Calculated properties

MoBr4 on the (110) surface of molybdenum precovered with 10.7 silicon atoms per nm², 1.12 nm² cell by optB88-vdW//rev-vdW-DF2 (remark: the same calculation in rev-vdW-DF2 missed its lab check on clean surfaces) -> ΔE_ads (negative for stable adsorption) -2.45 eV
adsorbed CH3 on chd-precovered (1.9 nm⁻²) Ru(0001), 1.59 nm² cell, chd: 1,3-cyclohexadiene by rev-vdW-DF2 (remark: this method missed its lab check on clean surfaces) -> ΔE_ads (negative for stable adsorption) -2.30 eV